Computed values

1. L12 Fe3Ga(111) surface (Pm-3m, No. 221), 4.2 Å thick layer: DFT (PBE) work function φ 4.61 eV
2. BiSbSTe2 (Cm): DFT (PBE) (remark: doubtful: it includes the strain energy of another functional's geometry) formation energy from the elements -0.21 eV/atom
3. PbSi5C6 (P31m), (10-10) surface, 9.6 Å film: DFT-LDA electron affinity (EA) 4.61 eV
4. AsNbP(100) surface (C2/m, No. 12), 16.1 Å thick layer: DFT-LDA (remark: doubtful: it includes the strain energy of another functional's geometry) surface formation energy 1.83 J/m^2
5. Ga4AlAs5 (gallium aluminum arsenide) (Cm, No. 8): SevenNet-0+D3(BJ) (machine-learned potential) bulk modulus K 66 GPa
6. As2GaIn3PSb (Pm, No. 6): r2SCAN meta-GGA (remark: doubtful: it includes the strain energy of another functional's geometry) mixing energy relative to In4PAs2Sb and Ga4PAs2Sb in the Pmm2 structure 11.40 meV/atom
7. TiSnSe4 (titanium tin selenide) (P2/m, No. 10), two-dimensional crystal, 2 ML: DFT-LDA (remark: doubtful) total DOS at the Fermi energy 0.219 states/eV per atom
8. Cd3Hg3S3Se2Te(10-10) surface (P31m, No. 157), 19.3 Å thick layer: DFT (PBE) electron affinity (EA) 4.91 eV
9. rocksalt NZr(001) surface, 4.6 Å thick layer: optB88-vdW work function φ 3.06 eV; vs lab value: NZr (Fm-3m): work function 3.9 eV
10. BeHg2Zn (P21), (001) surface, 18.8 Å film: PBE+D3(BJ) work function φ 4.42 eV
11. Fe6ZnHgC2 (iron zinc mercury carbide) (Fm-3m, No. 225): MACE-MPA-0 (machine-learned potential) formation energy from the elements 0.12 eV/atom
12. HfZr3O8 (hafnium zirconium oxide) (P-4m2, No. 115), neutral Hf-on-Zr antisite (site 1 of 2), periodic cell with 48 atoms: DFT (PBE) average displacement of first-nearest-neighbor atoms away from the defect site -0.004 Å, largest displacement of a host atom 0.016 Å
13. SrGa2 intermetallic (P6/mmm, No. 191), neutral O at an interstitial site, 24-atom cell, Sr-rich growth conditions: SevenNet-0 (machine-learned potential) E_form -3.37 eV
14. HfTaPtSe6 (hafnium tantalum platinum selenide) (Cm, No. 8), two-dimensional crystal, 2 ML: PBE+D3(BJ) energy of cleavage 0.51 J/m^2
15. lautite (AsCuS), (010)-oriented surface, 3.8 Å thick layer: DFT (PBEsol) mean NN distance 2.209 Å, distance between the top and bottom atomic planes of the slab 2.115 Å, shortest interatomic distance 2.189 Å
16. Pb3Se2Te(010) surface (P2_1/m, No. 11), 4.4 Å thick layer: DFT (PBE) electron affinity (EA) 3.19 eV
17. CdIMgP (P3m1, No. 156), S dopant on a P site, -1% biaxial strain in the (0001) plane (indexed on the ordered cell), 1 in 9: RPBE (remark: doubtful: it includes the strain energy of another functional's geometry) ΔE_sub -0.21 eV
18. AgCu4Al5 intermetallic (Cm, No. 8), (010)-oriented surface, 4.1 Å thick layer: r2SCAN meta-GGA (remark: doubtful) density of states within about 0.2 eV of the Fermi energy 0.364 states/eV per atom
19. Li3Al2, (10-11) film, about 11 Å thick ({411} on the underlying cubic axes), with Cd for the outermost Li: PBE+D3 density of states within about 0.2 eV of the Fermi energy 0.241 states/eV per atom
20. BaMgF2Cl2 (Cm), Se substituting for Cl (site 2 of 4), 1 in 8: PW91 total spin magnetic moment of the cell 1 μB, highest spin magnetic moment among all atomic sites 0.677 μB
21. ScInSe3 (P3m1), sheet, 2 layers: PBE+D3(BJ) (remark: doubtful) work function φ 3.79 eV
22. GeO4Zr (P4/nbm, No. 125), In dopant on a Ge site, 1 of 4 replaced: DFT (PBE) total spin magnetic moment of the cell 1 μB, highest spin magnetic moment among all atomic sites 0.100 μB
23. AuCuSb2 (gold copper antimonide) (P-3m1, No. 164), (10-10)-oriented surface, 11.3 Å thick layer: PET-MAD-S 1.6 (machine-learned potential) surface formation energy 0.38 J/m^2
24. BaCr2As2 (barium chromium arsenide) (I4/mmm, No. 139), (101)-oriented surface, 11.4 Å thick layer: r2SCAN meta-GGA (remark: not the ground state; doubtful: it includes the strain energy of another functional's geometry) surface formation energy 0.85 J/m^2